DFT results

C1 (CaF2-type) CoSi2 with P substituted on Si sites at the Σ11 (113)[1-10] symmetric tilt grain boundary, most stable site, one solute atom per 0.94 nm² by r2SCAN meta-GGA → shortest P-Co distance from the solute 2.16 Å, shortest P-Si distance from the solute 2.18 Å, net atomic charge of the P solute (Bader) -0.92 e, site volume of the P solute from Voronoi tessellation 13.1 Å^3